{"compound": "TiCoIrAl", "space_group": "Pmmm", "system": "on the lattice of TiCoNiAl", "method": "DFT (LDA)", "calculated band gap [eV]": 0.00}
{"compound": "tetragonal Ag4Al", "space_group": "I4/m, tetragonal", "method": "HISS", "volume per atom [A^3/atom]": 17.1}
{"compound": "triclinic In2LuAlSe4S2", "space_group": "P1, triclinic", "method": "DFT-PBEsol", "mh* (harmonic average over directions) [m_0]": 0.679, "Voigt–Reuss–Hill shear modulus [GPa]": 27.40, "polycrystalline Young's modulus (Hill) [GPa]": 72.95, "highest zone-center phonon frequency of the computed cell [cm^-1]": 310.3, "E_mix (ref. In2LuAlS6 and In2LuAlSe6, both R3) [meV/atom]": 7.555, "ν_VRH": 0.331}
{"compound": "tetragonal Au3GeBi2", "space_group": "I4/mmm, tetragonal", "method": "SevenNet-0 (machine-learned potential)", "remark": "doubtful: it relaxed to a cell whose proportions differ from the given one's by over 8%", "volume per atom [A^3/atom]": 24.2}
{"compound": "tetragonal LaAu2Zn2B", "space_group": "P4/mmm, tetragonal", "method": "hybrid DFT (HSE06)", "formation energy from the elements [eV atom⁻¹]": -0.22}
{"compound": "ScGaTe3", "space_group": "Cmc21", "method": "DD-PBE0", "calculated Eg^dir [eV]": 0.759}
{"compound": "monoclinic Sr2Mg2Au2SiGe3", "space_group": "C2, monoclinic", "method": "PET-OMat-S (machine-learned potential)", "formation energy from the elements [eV atom⁻¹]": -0.53}
{"compound": "orthorhombic Ca2Rh2Ag", "space_group": "Immm, orthorhombic", "method": "hybrid DFT (HSE06)", "remark": "without LO-TO splitting", "top zone-centre optical mode [cm^-1]": 233}